Computed values

Within DD-PBE0 on HSE06 geometries, a pair made of a substitutional germanium impurity and a substitutional zinc impurity (GeSi–ZnSi) in Si (charge +1, spin 3/2, about C3v symmetry, nucleus: Si with 3 Si at 2.35 to 2.36 Å and 1 Ge at 2.39 Å, 3.95 Å from the atom with the most spin, mean of 3 alike) (remark: the ground state is unsure; probably depends on the cell's size; sensitive to the k-mesh; the isotropic part lacks core polarization) is found to have an isotropic ²⁹Si hyperfine coupling a of 0.25 MHz and an axial ²⁹Si hyperfine coupling b (A∥ = a + 2b) of -1.48 MHz.